Simulation summary

* Y6Ni2Sb [Immm]: r2SCAN 4d orbital population per Y atom (occupied states) 2.1, mean energy of the filled yttrium 4d states measured from the Fermi level -1.62 eV, 3d orbital population per Ni atom (occupied states) 8.9, mean energy of the filled nickel 3d states measured from the Fermi level -2.02 eV, 5s orbital population per Sb atom (occupied states) 1.5, mean energy of the filled antimony 5s states measured from the Fermi level -10.00 eV
* rhombohedral Sc₃Pd₂Al₇ [R-3m, no. 166]: r2SCAN 3d orbital population per Sc atom (occupied states) 1.8, mean energy of the filled scandium 3d states measured from the Fermi level -1.49 eV, 4d orbital population per Pd atom (occupied states) 9.4, mean energy of the filled palladium 4d states measured from the Fermi level -3.91 eV, 3p orbital population per Al atom (occupied states) 2.4, mean energy of the filled aluminum 3p states measured from the Fermi level -3.42 eV
* orthorhombic Y₂PdPtIn₄ [Amm2, no. 38]: r2SCAN 4d orbital population per Y atom (occupied states) 2.0, mean energy of the filled yttrium 4d states measured from the Fermi level -2.31 eV, 4d orbital population per Pd atom (occupied states) 9.3, mean energy of the filled palladium 4d states measured from the Fermi level -3.40 eV, 5d orbital population per Pt atom (occupied states) 9.0, mean energy of the filled platinum 5d states measured from the Fermi level -3.47 eV
* Cs2HgBrCl3 [Immm]: r²SCAN+rVV10 5p orbital population per Cs atom (occupied states) 6.0, occupied Cs 5p band center relative to the valence band maximum -7.13 eV, 5d orbital population per Hg atom (occupied states) 10, occupied Hg 5d band center relative to the valence band maximum -5.83 eV, 4p orbital population per Br atom (occupied states) 5.6, occupied Br 4p band center relative to the valence band maximum -1.87 eV
* triclinic Rb₂Cr₂UO₁₀ [P-1, no. 2]: r2SCAN 4p orbital population per Rb atom (occupied states) 6.0, occupied Rb 4p band center relative to the valence band maximum -8.06 eV, 3d orbital population per Cr atom (occupied states) 3.9, occupied Cr 3d band center relative to the valence band maximum -3.48 eV, 6d orbital population per U atom (occupied states) 1.6, occupied U 6d band center relative to the valence band maximum -3.14 eV
* MnPtZn [P-62m]: r2SCAN 3d orbital population per Mn atom (occupied states) 5.5, mean energy of the filled manganese 3d states measured from the Fermi level -3.31 eV, 5d orbital population per Pt atom (occupied states) 9.2, mean energy of the filled platinum 5d states measured from the Fermi level -3.71 eV, 3d orbital population per Zn atom (occupied states) 10, mean energy of the filled zinc 3d states measured from the Fermi level -7.45 eV
* trigonal ZnRe₂O₈ (zinc perrhenate) [P-3m1, no. 164]: r²SCAN+rVV10 3d orbital population per Zn atom (occupied states) 9.9, occupied Zn 3d band center relative to the valence band maximum -3.32 eV, 5d orbital population per Re atom (occupied states) 3.9, occupied Re 5d band center relative to the valence band maximum -4.23 eV, 2p orbital population per O atom (occupied states) 4.8, occupied O 2p band center relative to the valence band maximum -2.08 eV
* rhombohedral Mg₃TeO₆ (magnesium orthotellurate) [R3, no. 146]: r2SCAN 5s orbital population per Te atom (occupied states) 0.7, occupied Te 5s band center relative to the valence band maximum -8.79 eV, 5p orbital population per Te atom (occupied states) 1.2, occupied Te 5p band center relative to the valence band maximum -4.87 eV, 2p orbital population per O atom (occupied states) 5.3, occupied O 2p band center relative to the valence band maximum -1.86 eV
* monoclinic Yb₂Si₂O₇ (YbDS) [C2/m, no. 12]: r2SCAN 2p orbital population per O atom (occupied states) 5.1, occupied O 2p band center relative to the valence band maximum -2.63 eV
* YAgSnTe3 [P21/m]: r²SCAN+rVV10 5s orbital population per Te atom (occupied states) 1.8, occupied Te 5s band center relative to the valence band maximum -10.92 eV, 5p orbital population per Te atom (occupied states) 4.5, occupied Te 5p band center relative to the valence band maximum -2.27 eV
* hexagonal Hf₃CoPd₂Zn₃ [P-62m, no. 189]: r2SCAN 3d orbital population per Zn atom (occupied states) 9.9, mean energy of the filled zinc 3d states measured from the Fermi level -7.68 eV
* monoclinic Sc₄RhBi [P2₁/m, no. 11]: r2SCAN 6p orbital population per Bi atom (occupied states) 4.0, mean energy of the filled bismuth 6p states measured from the Fermi level -3.27 eV